First-principles data

crystal  case  theory  remark  result
gaseous BCl(OH)⁻  in loosely held pieces, anion of: chloro(hydroxo)boron  ωB97M-V//ωB97X-D3(BJ)  -  GS spin multiplicity 1
amorphous HfO2 with 6.7 OH groups/nm²  N atom (in C8H25HfN4; bonded to 2 C and Hf; one of 2 alike) of reacted Hf(NMe2)4 (turned into C8H25HfN4 (with H from the slab, on Hf and O)), coverage 0.84 per nm²  HSE06 ΔSCF on r2SCAN+rVV10 geometries  its lab check passed, but had no case like this; one small patch, and a learned potential made the glass; other products may be lower  N 1s XPS binding energy referred to the vacuum level of the surface before adsorption and calibrated to a single measured peak 402.40 eV